| compound | symmetry | case | method | remark | specific surface energy [J/m^2] |
|---|---|---|---|---|---|
| Ba-In-Bi compound BaIn₃Bi₂ | C2/m, no. 12 | (110) face, slab thickness = 15.9 Å | HSE06 | doubtful: it includes the strain energy of another functional's geometry | 0.32 |
| Ir-Ni compound Ir₄Ni | I4/m, no. 87 | (100) face, slab thickness = 14.9 Å | vdW-DF-cx | doubtful: it includes the strain energy of another functional's geometry | 3.73 |
| Cs-Cu-Bi compound Cs₅CuBi₂ | R3̄m, no. 166 | (112̄0) face, slab thickness = 16.1 Å | r2SCAN+rVV10 | - | 0.33 |
| tungsten molybdenum carbide (WMoC) | Pca2₁, no. 29 | (100) face, slab thickness = 6.0 Å | PET-MAD-S 1.6 (machine-learned potential) | - | 3.29 |
| La2NiCuGe2 | P-6m2 | (11-20) surface, 8.3 Å film | HSE06 | doubtful: it includes the strain energy of another functional's geometry | 1.31 |
| Mo-Ir-Al compound MoIr₂Al | P4/mmm, no. 123 | (110) face, slab thickness = 4.0 Å | rev-vdW-DF2 | doubtful: it includes the strain energy of another functional's geometry | 2.94 |
| Ca-Ga-Al compound Ca₄Ga₂Al | R3̄m, no. 166 | (101̄1) face, slab thickness = 8.7 Å | WC | doubtful: it includes the strain energy of another functional's geometry | 0.95 |
| lead metastannate (112̄0) surface | R3̄, no. 148 | slab thickness = 8.2 Å | HSE12s+SOC | doubtful: it includes the strain energy of another functional's geometry | 0.74 |
| rhombohedral barium cerate (112̄0) surface | R3̄c, no. 167 | slab thickness = 6.2 Å | PBEsol | - | 0.79 |
| Mg-Pt compound Mg₂Pt | I4/mcm, no. 140 | (101) face, slab thickness = 14.7 Å | HSE06 | doubtful: it includes the strain energy of another functional's geometry | 1.20 |
| RhNi4Cu4 | I4/mmm | (001) surface, 7.0 Å film | HSE06 | doubtful: it includes the strain energy of another functional's geometry | 0.94 |
| Ag-Cu compound Ag₂Cu₇ | R3̄, no. 148 | (112̄0) face, slab thickness = 4.6 Å | r2SCAN | - | 1.43 |